Computed values

| compound | symmetry | theory | result |
|---|---|---|---|
| tetragonal Cu2O7Sr3 | I4/mmm, No. 139 | r²SCAN | average net Bader charge per Sr atom 1.61 e; average net Bader charge per Cu atom 1.44 e; average net Bader charge per O atom -1.10 e |
| rhombohedral Ga12Mg6Rh | R-3, No. 148 | r²SCAN | average net Bader charge per Mg atom 1.56 e; average net Bader charge per Rh atom -1.42 e; average net Bader charge per Ga atom -0.66 e |
| GeSiON2 | Cm | r²SCAN | average net Bader charge per Ge atom 2.29 e; average net Bader charge per Si atom 3.25 e; average net Bader charge per O atom -1.50 e; average net Bader charge per N atom -2.02 e |
| tetragonal Cr3PtV4 | P4/mmm, No. 123 | r²SCAN | average net Bader charge per V atom 0.69 e; average net Bader charge per Cr atom -0.22 e; average net Bader charge per Pt atom -2.09 e |
| triclinic Nb4Ta2W | P-1, No. 2 | r²SCAN | average net Bader charge per Ta atom 0.03 e; average net Bader charge per Nb atom 0.18 e; average net Bader charge per W atom -0.77 e |
| orthorhombic Br5CuSnTl2 | Cmc21, No. 36 | r2SCAN+rVV10 | average net Bader charge per Tl atom 0.68 e; average net Bader charge per Cu atom 0.52 e; average net Bader charge per Sn atom 1.18 e; average net Bader charge per Br atom -0.61 e |
| orthorhombic La3RuSr | Cmmm, No. 65 | r²SCAN | average net Bader charge per Sr atom 0.84 e; average net Bader charge per La atom 0.40 e; average net Bader charge per Ru atom -2.03 e |
| trigonal Cl2IRb3 | P-3m1, No. 164 | r2SCAN+rVV10 | average net Bader charge per Rb atom 0.84 e; average net Bader charge per I atom -0.81 e; average net Bader charge per Cl atom -0.86 e |
| trigonal O6Sn2Zr | P-31m, No. 162 | r²SCAN | average net Bader charge per Zr atom 2.76 e; average net Bader charge per Sn atom 2.57 e; average net Bader charge per O atom -1.32 e |
| trigonal Ag2GaY3 | P-3m1, No. 164 | r²SCAN | average net Bader charge per Y atom 1.57 e; average net Bader charge per Ag atom -1.52 e; average net Bader charge per Ga atom -1.67 e |
| rhombohedral C5Hf8N3 | R-3m, No. 166 | r²SCAN | average net Bader charge per Hf atom 2.09 e; average net Bader charge per C atom -2.18 e; average net Bader charge per N atom -1.93 e |
| rhombohedral Ce3NaRb4Se8 | R-3m, No. 166 | r2SCAN+rVV10 | average net Bader charge per Rb atom 0.79 e; average net Bader charge per Na atom 0.86 e; average net Bader charge per Ce atom 1.87 e; average net Bader charge per Se atom -1.20 e |
| trigonal BiO6RhSr | P-31c, No. 163 | r²SCAN | average net Bader charge per Sr atom 1.71 e; average net Bader charge per Bi atom 2.51 e; average net Bader charge per Rh atom 1.87 e; average net Bader charge per O atom -1.01 e |
| SrIrSi | P213 | r²SCAN | average net Bader charge per Sr atom 1.40 e; average net Bader charge per Ir atom -2.31 e; average net Bader charge per Si atom 0.91 e |
| rhombohedral MoO6Sr3 | R-3, No. 148 | r²SCAN | average net Bader charge per Sr atom 1.61 e; average net Bader charge per Mo atom 2.88 e; average net Bader charge per O atom -1.28 e |
| tetragonal AlGe3Sr2Zn4 | P-4m2, No. 115 | r²SCAN | average net Bader charge per Sr atom 1.37 e; average net Bader charge per Zn atom -0.16 e; average net Bader charge per Al atom 0.57 e; average net Bader charge per Ge atom -0.90 e |
| orthorhombic Ba2Ge3Li | Fddd, No. 70 | r²SCAN | average net Bader charge per Li atom 0.84 e; average net Bader charge per Ba atom 1.21 e; average net Bader charge per Ge atom -1.09 e |
| Ho3Pt2Ga9 | Immm | r²SCAN | average net Bader charge per Ho atom 1.56 e; average net Bader charge per Pt atom -1.45 e; average net Bader charge per Ga atom -0.20 e |
| monoclinic Ge4La2Ta3 | P21/c, No. 14 | r²SCAN | average net Bader charge per La atom 1.30 e; average net Bader charge per Ta atom 0.78 e; average net Bader charge per Ge atom -1.23 e |
| orthorhombic GeNV3 | Cmcm, No. 63 | r²SCAN | average net Bader charge per V atom 1.03 e; average net Bader charge per Ge atom -1.31 e; average net Bader charge per N atom -1.76 e |
| orthorhombic Al5InY6 | Immm, No. 71 | r²SCAN | average net Bader charge per Y atom 1.35 e; average net Bader charge per In atom -1.35 e; average net Bader charge per Al atom -1.35 e |
| trigonal KO3TeTl | P-3, No. 147 | r²SCAN | average net Bader charge per K atom 0.86 e; average net Bader charge per Tl atom 0.74 e; average net Bader charge per Te atom 2.15 e; average net Bader charge per O atom -1.25 e |
| VIr2Zn2 | Cmmm | r²SCAN | average net Bader charge per V atom 1.31 e; average net Bader charge per Ir atom -0.96 e; average net Bader charge per Zn atom 0.31 e |
| orthorhombic H2SiSr3 | Cmcm, No. 63 | r2SCAN+rVV10 | average net Bader charge per Sr atom 1.35 e; average net Bader charge per Si atom -2.50 e; average net Bader charge per H atom -0.77 e |
| monoclinic magnesium dititanate | C2/c, No. 15 | r²SCAN | average net Bader charge per Mg atom 1.77 e; average net Bader charge per Ti atom 2.33 e; average net Bader charge per O atom -1.29 e |
| hexagonal Cl2EuF12Ra6 | P-6, No. 174 | r²SCAN | average net Bader charge per Ra atom 1.73 e; average net Bader charge per Eu atom 1.70 e; average net Bader charge per Cl atom -0.83 e; average net Bader charge per F atom -0.87 e |
| orthorhombic InOSc3 | Imma, No. 74 | r²SCAN | average net Bader charge per Sc atom 1.15 e; average net Bader charge per In atom -1.87 e; average net Bader charge per O atom -1.59 e |
| tetragonal BiCl8K5 | I-4, No. 82 | r2SCAN+rVV10 | average net Bader charge per K atom 0.85 e; average net Bader charge per Bi atom 1.78 e; average net Bader charge per Cl atom -0.75 e |
| orthorhombic AlBa2LaS5 | Cmc21, No. 36 | r2SCAN+rVV10 | average net Bader charge per Ba atom 1.49 e; average net Bader charge per La atom 1.89 e; average net Bader charge per Al atom 2.31 e; average net Bader charge per S atom -1.44 e |
| tetragonal Ga4MnS8Zn | P-4, No. 81 | r²SCAN | average net Bader charge per Zn atom 0.97 e; average net Bader charge per Mn atom 1.23 e; average net Bader charge per Ga atom 1.32 e; average net Bader charge per S atom -0.94 e |
| orthorhombic Hf2P3Y | Immm, No. 71 | r²SCAN | average net Bader charge per Y atom 1.74 e; average net Bader charge per Hf atom 1.85 e; average net Bader charge per P atom -1.81 e |
| rhombohedral Br6CaMgTl2 | R-3, No. 148 | r2SCAN+rVV10 | average net Bader charge per Tl atom 0.73 e; average net Bader charge per Ca atom 1.56 e; average net Bader charge per Mg atom 1.72 e; average net Bader charge per Br atom -0.79 e |